AlPRu2 in #63, (100) surface plane, d_slab = 7.7 Å; r2SCAN (remark: doubtful); density of states within about 0.2 eV of the Fermi energy 0.393 states/eV per atom
Ir2SiZr in #63, (001) surface plane, d_slab = 6.9 Å; vdW-DF; density of states within about 0.2 eV of the Fermi energy 0.767 states/eV per atom
Pt2Ru in #139, (001) surface plane, d_slab = 17.5 Å; r²SCAN+SOC; density of states within about 0.2 eV of the Fermi energy 1.248 states/eV per atom
AgBaF6 in #166, (11-20) surface plane, d_slab = 11.3 Å; PBEsol; density of states within about 0.2 eV of the Fermi energy 0.460 states/eV per atom